crystal & symmetry & case & functional & result \\
\hline
tetragonal Nb2Se5 & I4/mmm, #139 & - & SevenNet-0 (machine-learned potential) & Voigt–Reuss–Hill shear modulus 14.82 GPa; Young's modulus (Voigt–Reuss–Hill average) 40.46 GPa; c11 85.10 GPa; c12 62.86 GPa; c13 37.65 GPa; c33 46.77 GPa \\
monoclinic In7P5As2 & C2, #5 & C2 ordering, 48% unlike pairs & PET-OMAD-S (machine-learned potential) & Voigt–Reuss–Hill shear modulus 29.69 GPa; Young's modulus (Voigt–Reuss–Hill average) 76.74 GPa; ν_VRH 0.292; empirical Vickers hardness estimate 4.483 GPa; speed of sound (longitudinal, polycrystalline) 4.489 km s⁻¹; polycrystalline shear wave velocity 2.431 km s⁻¹ \\